{"formula": "clean TiN(100)", "case": "tricarbonyl(trimethylenemethane)ruthenium adsorbed on a full inhibitor layer of butanoic acid (bound by nPrCOOH → C4H7O2* + ½ H2; 5.6 per nm²), supercell area of 1.78 nm²", "xc": "r2SCAN+rVV10", "remark": "its electronic state is in doubt", "smallest separation between an O atom of the molecule and an H atom of an inhibitor [angstrom]": 2.52, "precursor Ru height above the top non-hydrogen atom of the undisturbed layer [angstrom]": 2.6, "net QTAIM (Bader) charge of the adsorbed species [e]": -0.01}